First-principles data

Crystal  System  Theory  Remark  Common logarithm of the rate coefficient in s⁻¹ for reaction from the adsorbed state at T = 100 °C
α-cristobalite SiO2(101) with 4.9 single silanols per nm²  reaction Mg-O-H* + InMe3 → Mg-O-InMe2* + CH4 (next cycle's ligand exchange; following O-H* + MgCp2 → O-Mg(C5H5)* + CpH and then O-Mg(C5H5)* + H2O → O-Mg(OH)* + CpH; the grafted Mg is bonded to two O and one OH of the surface), 1.63 nm² cell  transition-state theory on RPBE//r2SCAN+rVV10  r2SCAN+rVV10 missed its lab check on barriers; the reference surface relaxed to a lower form; the starting fragment isn't quite the equation's  10.0